compound; space group; case; experiment; method; result
ScInSiGeO₇; C2, No. 5; C2-ordered, unlike-pair fraction 0%; -; DFT-r2SCAN; "density 4.578 g/cm³; mean distance to the nearest neighbour 1.758 Å; lattice constant a 10.40 Å; lattice constant b 8.680 Å; lattice constant c 6.638 Å; β of the conventional cell 115.7 °"
niobium monophosphide; P6₃/mmc, No. 194; B4-type starting model; NbP (α): density 6.4 g/cm³ (X-ray); DFT-PBE; "density 5.301 g/cm³; mean distance to the nearest neighbour 2.451 Å; lattice constant a 4.245 Å; lattice constant c 4.974 Å; shortest distance from Nb to another atom 2.451 Å"
cupric chloride; Fm3̄m, No. 225; -; CuCl2 (phase not stated): density 3.4 g/cm³ (monoclinic crystals); PBE+D3(BJ); "density 3.947 g/cm³; mean distance to the nearest neighbour 2.638 Å; lattice constant a 6.093 Å; shortest distance from Cu to another atom 2.638 Å"
ordered InAs₀.₆₂₅Sb₀.₃₇₅; Pmm2, No. 25; Pmm2-ordered, unlike-pair fraction 54%; -; DFT-PBE; "density 5.353 g/cm³; mean distance to the nearest neighbour 2.724 Å; lattice constant a 4.497 Å; lattice constant b 9.010 Å; lattice constant c 12.70 Å"
PbSnNSb; P3m1, No. 156; -; -; DFT-PBE; "density 7.890 g/cm³; mean distance to the nearest neighbour 2.448 Å; lattice constant a 3.429 Å; lattice constant c 9.541 Å; mean distance from the Sn site to its 3 nearest neighbours 2.169 Å"
NbMo₃; Pm3̄n, No. 223; -; -; DFT-PBEsol; "density 9.800 g/cm³; mean distance to the nearest neighbour 2.601 Å; lattice constant a 5.053 Å; mean distance from the Nb site to its 12 nearest neighbours 2.825 Å"
NiPO₃; C2/m, No. 12; -; -; rev-vdW-DF2; "density 4.287 g/cm³; mean distance to the nearest neighbour 1.673 Å; lattice constant a 4.895 Å; lattice constant b 8.412 Å; lattice constant c 5.453 Å; β of the conventional cell 108.2 °"
RuPdGe2; Pmc21; -; -; DFT-r2SCAN; "density 9.544 g/cm³; mean distance to the nearest neighbour 2.477 Å; lattice constant a 3.236 Å; lattice constant b 6.530 Å; lattice constant c 5.809 Å; mean distance from the Ru site to its 10 nearest neighbours 2.712 Å"
Pb2SiC; P-6m2; -; -; rev-vdW-DF2; "density 6.881 g/cm³; mean distance to the nearest neighbour 2.466 Å; lattice constant a 4.271 Å; lattice constant c 6.943 Å; mean distance from the Pb site to its 3 nearest neighbours 2.466 Å"
BaSn₂P₂; I4/mmm, No. 139; -; -; DFT-PBEsol; "density 5.307 g/cm³; mean distance to the nearest neighbour 2.892 Å; lattice constant a 5.045 Å; lattice constant c 10.74 Å; mean distance from the Sn site to its 4 nearest neighbours 2.702 Å"
Sr₂HfPbO₆; C2/m, No. 12; -; -; DFT-PBE; "density 7.485 g/cm³; mean distance to the nearest neighbour 2.180 Å; lattice constant a 10.19 Å; lattice constant b 5.913 Å; lattice constant c 5.929 Å; β of the conventional cell 125.3 °"
ordered CoBr₁.₅I₀.₅; P6̄m2, No. 187; -; -; DFT (LDA); "density 5.776 g/cm³; mean distance to the nearest neighbour 2.377 Å; lattice constant a 4.027 Å; lattice constant c 9.920 Å; mean distance from the Co site to its 5 nearest neighbours 2.387 Å"
Ba₂PbTi₃O₉; P4/mmm, No. 123; -; -; DFT-PBE; "density 6.608 g/cm³; mean distance to the nearest neighbour 2.163 Å; lattice constant a 4.011 Å; lattice constant c 12.02 Å; mean distance from the Ti site to its 6 nearest neighbours 2.005 Å"
Co₄GeBi; P6̄m2, No. 187; -; -; DFT-PBE; "density 10.65 g/cm³; mean distance to the nearest neighbour 2.433 Å; lattice constant a 4.210 Å; lattice constant c 5.255 Å; mean distance from the Ge site to its 11 nearest neighbours 2.624 Å"
CuV₂S₄; Fd3̄m, No. 227; ε_biax = -1% in the (110) plane; unstrained CuV2S4 (spinel, Fd-3m): density 4.12 g/cm³ (X-ray density); DFT-PBEsol; "density 4.290 g/cm³; mean distance to the nearest neighbour 2.241 Å; shortest distance from S to its first shell of neighbours 2.189 Å; longest distance from S to its first shell of neighbours 2.372 Å; strain normal to the (110) plane 1.465 %"
Sn₄GePb₇; Cm, No. 8; -; -; DFT-r2SCAN; "density 7.270 g/cm³; mean distance to the nearest neighbour 2.864 Å; lattice constant a 20.76 Å; lattice constant b 4.738 Å; lattice constant c 9.535 Å; β of the conventional cell 103.3 °"
Sr2ZrSnO6; Fm-3m; -; -; DFT-r2SCAN; "density 5.767 g/cm³; mean distance to the nearest neighbour 2.215 Å; lattice constant a 8.214 Å; mean distance from the Zr site to its 6 nearest neighbours 2.067 Å"
LaLi₂ScO₄; C2/m, No. 12; pressurized to 10 GPa; -; DFT-PBEsol; "density 5.005 g/cm³; mean distance to the nearest neighbour 2.048 Å; mean distance from the Sc site to its 6 nearest neighbours 2.099 Å"
SrFe₂ZrO₆; P4/mmm, No. 123; -; -; DFT-PBE; "density 5.973 g/cm³; mean distance to the nearest neighbour 2.027 Å; lattice constant a 3.769 Å; lattice constant c 7.564 Å; mean distance from the Zr site to its 12 nearest neighbours 2.538 Å"
ordered Zr₀.₅Ti₀.₅O₂; P6₃mc, No. 186; -; Zr0.5Ti0.5O2 (orthorhombic, Pbcn): density 5.15 g/cm³ (theoretical density from unit cell); DFT-PBEsol; "density 2.066 g/cm³; mean distance to the nearest neighbour 1.830 Å; lattice constant a 6.138 Å; lattice constant c 10.01 Å; mean distance from the Zr site to its 4 nearest neighbours 1.951 Å"
PdNi; Pm3̄m, No. 221; -; -; DFT-PBEsol; "density 10.82 g/cm³; mean distance to the nearest neighbour 2.544 Å; lattice constant a 2.938 Å; shortest distance from Pd to another atom 2.544 Å"
Zn₄SSeTe₂; Pm, No. 6; -; -; DFT-PBEsol; "density 5.364 g/cm³; mean distance to the nearest neighbour 2.432 Å; lattice constant a 6.717 Å; lattice constant b 4.088 Å; lattice constant c 7.077 Å; β of the conventional cell 90.02 °"
SnWTe4; P-6m2; -; -; rev-vdW-DF2; "density 8.005 g/cm³; mean distance to the nearest neighbour 2.918 Å; lattice constant a 3.612 Å; lattice constant c 14.93 Å; mean distance from the W site to its 6 nearest neighbours 2.750 Å"
MnTiS₂Br₂; Pmm2, No. 25; -; -; rev-vdW-DF2; "density 4.146 g/cm³; mean distance to the nearest neighbour 2.472 Å; lattice constant a 3.537 Å; lattice constant b 4.843 Å; lattice constant c 7.639 Å; mean distance from the S site to its first shell of neighbours 2.422 Å"